DFT results

* CO2 on hydroxylated α-Al2O3(0001) with 15.3 bridging OH per nm², associative (non-dissociative) adsorption at 0.73 nm⁻²: rev-vdW-DF2//r²SCAN+rVV10 (remark: not checked against measurements) electronic adsorption energy ΔE_ads, exothermic negative -0.34 eV
* Ru(EtCp)2 adsorbed on α-cristobalite SiO2(101) with 2.4 OSiMe3 and 2.4 OH per nm², associative (non-dissociative) adsorption at 0.61 nm⁻²: r²SCAN+rVV10 (remark: not checked against measurements; one of several forms of this termination) electronic adsorption energy ΔE_ads, exothermic negative -0.65 eV
* NH3 on mono-Cl-terminated Si(100)-(2×1), both dimer atoms carrying one Cl each, associative (non-dissociative) adsorption at 0.85 nm⁻²: RPA@PBEsol//r²SCAN+rVV10 (remark: not checked against measurements) electronic adsorption energy ΔE_ads, exothermic negative -0.09 eV
* SiMe2Cl2 adsorbed on Ru(0001), with a full layer of H in fcc hollows, associative (non-dissociative) adsorption at 0.99 nm⁻²: vdW-DF2 (remark: not checked against measurements) electronic adsorption energy ΔE_ads, exothermic negative -0.38 eV
* amorphous HfO2 with 6.7 F per nm², with adsorbed NH3, associative (non-dissociative) adsorption at 0.84 nm⁻²: RPA+rSE@PBEsol//r²SCAN+rVV10 (remark: not checked against measurements; one small patch, and a learned potential made the glass; the surface is metastable, as it has a lower form; a bond of the surface opens) electronic adsorption energy ΔE_ads, exothermic negative -1.53 eV
* H2Se adsorbed on bare TiN(100), coverage 0.86 per nm², intact: RPBE (remark: the same calculation in r2SCAN+rVV10 missed its lab check; the program warned about an electronic state) electronic adsorption energy ΔE_ads, exothermic negative -0.07 eV
* Rh(acac)3* on Rh(111) with 10.2 Si* per nm², 1.57 nm² cell, acac: acetylacetonate: optB88-vdW//rev-vdW-DF2 (remark: the same calculation in rev-vdW-DF2 missed its lab check on clean surfaces) adsorbate binding energy (negative = attractive) -2.14 eV, adsorption energy difference from the bare surface (positive if weaker) 0.38 eV